Simulation summary

Within PBE0-D3(BJ), gaseous TiCl4(PMe3) is found to have a Ti-Cl bond distance, center to ligand of 2.217 Å, a Ti-P bond distance, center to ligand of 2.609 Å, an intrinsic atomic orbital (IAO) charge of the central Ti atom of 1.14 e and a net atomic charge of the central titanium atom by Bader partitioning of 2.06 e.
Within r2SCAN, a vacancy of O next to a vacancy of O in alpha-quartz SiO2 [P3221] (charge +2, atom: Si with 2 O at 1.57 to 1.59 Å and 1 Si at 2.41 Å, 1.3 Å from the defect) (remark: the vacancy's electrons may be shared out unevenly) is found to have a ground-state Bader charge of Si of 1.81 e and a Bader charge difference Δq of Si (defective minus pristine crystal) of -1.42 e.